First-principles data

| Crystal | Symmetry | Case | Method | Remark | Result |
|---|---|---|---|---|---|
| amorphous InGaZnO4 (cooled at 3 K/ps) | - | Ga atom (bonded to 5 O; 2.92 Å from the defect) at an O vacancy holding one H (charge -1; as H on metal; the missing O was bonded to 3 In; nearest metals In at 1.6 Å, In at 2.1 Å, In at 2.2 Å, Ga at 2.9 Å and Ga at 3.5 Å) | r2SCAN meta-GGA | such values missed their lab check; a learned potential made the glass; metals trap two of the electrons, and in HSE06 such forms are almost never as stable as charge +1 | C_Q (e²qQ/h) of ⁷¹Ga -15.2 MHz; electric-field-gradient (EFG) asymmetry η 0.42 |
| gas-phase reaction VCl3(OH) → VCl3 + OH | - | - | PBE0-D3(BJ) | not checked against measurements | ΔH_diss(298 K) of the bond 340.0 kJ mol⁻¹; entropy change of the reaction at 298 K and 1 bar 148 J/(mol K) |
| ZrCl4 adsorbed on hydroxylated anatase TiO2(001), with 4.7 terminal OH per nm² | - | coverage 0.78 per nm², intact | ωB97M-V//r2SCAN+rVV10 | not checked against measurements; the real surface's reconstruction is left out | adsorption energy, negative when adsorption is favourable -2.03 eV |
| breakdown of SiH3SiH2 already adsorbed on ruthenium (0001) into SiH3* and SiH2* | - | - | r2SCAN+rVV10//rev-vdW-DF2 | not checked against measurements; an adsorbate has partly split | ΔE_rxn (species adsorbed separately) -0.16 eV |
| isolated Cr⁰–Cr⁰ atom pair | - | lowest state found, V(r)/(Z_1Z_2e²/4πε_0r) | scalar-relativistic r2SCAN | not checked against measurements | V(r)/[Z₁Z₂e²/(4πε₀r)] at a separation of 1.8 Å -8.72e-05 |
| cleavage of the Mo(CO)(N2)–CO bond in gas-phase Mo(CO)2(N2) | - | - | ωB97M-V//ωB97X-D3(BJ) | not checked against measurements; a ground state's spin is unsure | bond dissociation energy at 0 K 2.06 eV |
| hydroxylated monoclinic ZrO2(-111), with 4.5 bridging OH per nm² | - | Hf(NO3)4 adsorbed, 1.33 nm² cell, gas at 10 Pa | transition-state theory on rev-vdW-DF2//r2SCAN+rVV10 | not checked against measurements; includes a rearrangement of the surface; the adsorbed molecule has a nearly broken bond | log10 of the equilibrium fractional coverage by the intact molecule at 250 °C, ignoring reactions 0.0 |
| amorphous In-Zn oxide (In:Zn = 2:1) | - | O atom (neighbours In at 2.12 Å (which has 5 O), In at 2.13 Å (3 O), Zn at 2.19 Å (5 O), In at 2.23 Å (6 O); 2.92 Å from the defect) at an O vacancy holding one H (charge 0; as H on metal; the missing O was bonded to 3 In; nearest metals In at 1.7 Å, Zn at 2.4 Å, In at 2.5 Å, Zn at 2.5 Å and Zn at 3.2 Å) | LAK on r2SCAN geometries | a learned potential made the glass; the structure isn't a minimum in HSE06; it may ionize in a larger cell; this form is never the stable one in HSE06 | local s spin magnetization inside the PAW sphere 0.003 electrons; p-electron spin moment of the atom within its PAW sphere 0.039 electrons |
| gas-phase oxidative addition WCp2 + CH4 → WH(CH3)Cp2 | - | - | transition-state theory with Eckart tunneling on ωB97M-V//ωB97X-D3(BJ) | this method missed its lab check on rates; needs a change of spin, so may be far slower; may be far slower at low pressure; a path in another spin may be far faster; strong spin-orbit coupling is left out | log_10 P_rxn per collision (triplet PES, T = 100 °C, high-pressure limit) -27.6; log_10 P_rxn per collision (triplet PES, T = 200 °C, high-pressure limit) -22.5; log_10 P_rxn per collision (triplet PES, T = 300 °C, high-pressure limit) -19.1; log_10 P_rxn per collision (triplet PES, T = 400 °C, high-pressure limit) -16.7 |
| gas-phase dissociative electron attachment e⁻ + Si(OH)2(OMe) → Si(OH)(OMe) + OH⁻ | - | - | B2GP-PLYP-D3(BJ)//ωB97X-D3(BJ) | not checked against measurements | thermodynamic threshold (T = 0 K) 1.66 eV |
| homogeneous gas reaction in which TiBr4 and AlH3 swap ligands to yield TiHBr3 and AlH2Br | - | - | collision-limit rate theory on CCSD(T)//ωB97X-D3(BJ) | not checked against measurements; no saddle was found, and the real rate may be far lower | decadic logarithm of an upper limit on the reaction rate constant in cm³ per molecule per second at 100 °C in the high-pressure limit -10.1; decadic logarithm of an upper limit on the reaction rate constant in cm³ per molecule per second at 200 °C in the high-pressure limit -9.7; decadic logarithm of an upper limit on the reaction rate constant in cm³ per molecule per second at 300 °C in the high-pressure limit -9.5; decadic logarithm of an upper limit on the reaction rate constant in cm³ per molecule per second at 400 °C in the high-pressure limit -9.4 |
| BuNH2 adsorbed on bare Cu2O(111) | - | 0.81 intact molecules per nm² | r2SCAN+rVV10 | - | adsorption energy, negative when adsorption is favourable -2.07 eV |
| alpha-quartz SiO2 | P3221, #154 | nitrogen interstitial, total spin moment of 0 μB in the +1 charge state and 1 μB in the 0 charge state | DD-r2SCAN | a lower electronic state was found | ΔQ in the one-dimensional configuration coordinate diagram (+1/0) 1.86 amu^½ Å; peak atomic displacement for the +1/0 charge-state pair 0.18 angstrom |
| CH3F on (110)-oriented tetragonal MoSi2 with a mixed Mo/Si terminating layer | - | - | optB88-vdW//rev-vdW-DF2 | the same calculation in rev-vdW-DF2 missed its lab check | surface binding energy of the adsorbate, Eb (negative if bound) -0.46 eV; formation energy relative to CH4(g), HF(g) and H2(g) 0.61 eV |
| HfOsGe | P-62m | r2SCAN structure | LAK | - | (ρ₀λ)_a, constant mean free path 39.1 ×10⁻¹⁶ Ω m²; resistivity–mean free path product for transport along c, constant-λ approximation 7.38 ×10⁻¹⁶ Ω m²; ρ·λ (constant-MFP model, with ρ taken as 3/Tr σ) 16.1 ×10⁻¹⁶ Ω m² |
| the gas-phase reaction Mo(OtBu)4 → Mo(OtBu)3 + OtBu | - | - | a collision-limit estimate on PBE0-D3(BJ) | not checked against measurements; a ground state's spin is unsure | upper bound on log10(k∞/s⁻¹) at 200 °C -12.4; upper bound on log10(k∞/s⁻¹) at 300 °C -6.6; upper bound on log10(k∞/s⁻¹) at 400 °C -2.6 |